When trigonal Al2GaY3N6 (space group No. 156) is calculated with DFT (LDA) (remark: doubtful), the hole mass (harmonic mean over directions) is 2.456 m_e.
When phenacite-type Ge3N4 is calculated with DFT-r2SCAN, the volume is 12.3 Å³/atom.
When 2H-AlP is calculated with DFT (LDA), the volume is 20.0 Å³/atom.
We ran r2SCAN+D3(BJ) on monoclinic P2S (space group No. 12) and found that its volume is 21.9 Å³/atom.
We ran PET-OMat-S (machine-learned potential) on monoclinic BeMgSe2 (space group No. 8) (remark: without LO-TO splitting) and found that its highest zone-center phonon is 494 cm-1.
When hexagonal BaHSI (space group No. 186) is calculated with WC (remark: doubtful), the electron effective mass is 0.75 m_e.
We ran PET-OMAD-S (machine-learned potential) on rhombohedral Zn3CdSeTe3 (space group No. 160) and found that its volume is 28.0 Å³/atom.
We ran r2SCAN+rVV10 on rhombohedral Ti3Te4 (space group No. 166) and found that its magnetic moment is 0.56 μB/atom.